DFT results

When an O atom (bonded to 3 In and 1 Zn; 2.89 Å from the defect) at interstitial H (charge -1; as H on metal; nearest metals In at 1.8 Å, Ga at 2.4 Å, Ga at 2.9 Å, In at 2.9 Å and Zn at 3.0 Å) in amorphous In-Ga-Zn oxide (In:Ga:Zn = 3:2:1) is calculated with LAK on r²SCAN geometries (remark: such values missed their lab check; a learned potential made the glass; usually not the lowest form at this charge), the ¹⁷O QCC (C_Q) is 4.07 MHz.
We ran DD-r²SCAN on Sc on Si's site next to interstitial H in 4H-SiC [P63mc] (on the quasi-cubic site of Si, net spin 1 μB at charge -1 and 0 μB at charge -2, in a metastable form at charge -1) (remark: one charge is never the lowest (negative U); such barriers missed their lab check, and real ones can be far lower) and found that its classical electron capture barrier at charge -1 from the configuration coordinate diagram is 0.44 eV and its ΔE_b for e⁻ capture (Marcus), initial charge state -1 is 0.94 eV.
We ran r2SCAN on I trapped at a vacancy of Hf in HfN [Fm-3m] (I next to 6 N and 12 Hf) and found that its shortest I-N interatomic distance is 2.64 Å, its shortest I-Hf interatomic distance is 3.07 Å and its d(I–V_Hf) with the vacancy at the nearest ideal Hf site is 0.00 Å.
When an O atom (bonded to 3 In; to 4 In without the defect; 3.41 Å from the defect) at interstitial H (charge -1; as H on metal; nearest metals In at 1.7 Å, In at 2.5 Å, In at 3.1 Å, In at 3.3 Å and In at 3.4 Å) in amorphous In-Zn oxide (In:Zn = 5:1) is calculated with r2SCAN (remark: such values missed their lab check; a learned potential made the glass; usually not the lowest form at this charge; includes a lasting rearrangement of the glass), the ¹⁷O QCC (C_Q) is 3.83 MHz and the quadrupolar asymmetry parameter η_Q is 0.33.